First-principles data

| Compound | Method | Remark | h_Al above the outer atomic plane (q = 0) [Å] | Bader net charge on aluminum in charge state 0 [e] | Minimum Al–Se distance for defect charge -1 [Å] | h_Al above the outer atomic plane (q = -1) [Å] | Bader net charge on aluminum in charge state -1 [e] |
|---|---|---|---|---|---|---|---|
| one Al adatom on the Se-terminated face of free-standing Janus WSSe monolayer (2H phase) | HSE06 | such sites, shapes and spins missed their lab check | 2.20 | 0.56 | 2.64 | 2.12 | 0.56 |